1. O on a monolayer Ni skin over a Co interlayer on Ni(111): r²SCAN (our DFT code) O chemisorption energy at 1/4 ML -2.18 eV, differential O chemisorption energy (1/4 → 1/2 ML) -1.45 eV, differential O adsorption energy from 1/2 to 1 ML 0.188 eV, work function change at 1/4 ML 0.90 eV, perpendicular O vibrational frequency at 1/4 ML 503 cm⁻¹
2. phosphorus replacing silicon at site 2 (surrounded by 2 Ge and 2 Si) in atomic layer 2 of sample 3 of an amorphous Ti₀.₅₀(Si,Ge)0.50 contact on Si₀.₅Ge₀.₅: r²SCAN (VASP, relaxed) ΔE_seg (bulk reference) -0.791 eV, ΔΦBn -0.101 eV, volume expansion caused by the dopant 4.72 Å³
3. the insertion of Si(SH)(SiH3) into H3Si-SnH3: CCSD(T) at the basis limit energy barrier of the insertion reaction 13.89 kJ/mol, energy of reaction -177.35 kJ/mol, ΔEST of the inserting species 118.77 kJ/mol
4. C-doped Mo Σ3(111) grain boundary (interstitial site 3): r²SCAN (our DFT code, on a learned potential's structure) specific resistance γR 0.9995 fΩ m²